First-principles data

| compound | case | functional | remark | surface energy per unit area (mean of both faces, relative to the crystal and free NH3 at 0 K) [J/m²] | total energy referenced to the bulk monoclinic (P21/c) crystal and isolated NH3 molecules at T = 0 K [meV per cation] | average adsorption energy E_ads per NH3 molecule, referenced to the clean slab (negative if favourable) [eV] |
|---|---|---|---|---|---|---|
| slab model of the monoclinic HfO2 (010) surface (P21/c, free-standing, 6 cation layers) | with 2 adsorbed NH3 per face in a 26 Å² surface unit cell | one-shot HSE06 on r²SCAN+rVV10 orbitals and geometries | not checked against measurements | 0.81 | 221.6 | -0.513 |